According to r²SCAN, an O atom (bonded to 1 Ga and 3 Zn; 2.88 Å from the defect) at an O vacancy holding one H (charge +1; as H on metal; the missing O was bonded to 1 Ga and 2 Zn; nearest metals Ga at 1.5 Å, Zn at 2.0 Å, Zn at 2.6 Å, Ga at 2.9 Å and Ga at 2.9 Å) in a-InGaZnO4 (cooling rate 3 K/ps) (remark: such values missed their lab check; a learned potential made the glass; includes a lasting rearrangement of the glass) has a ¹⁷O quadrupole coupling C_Q (eQV_zz/h) of 2.65 MHz and an EFG asymmetry parameter η of 0.07.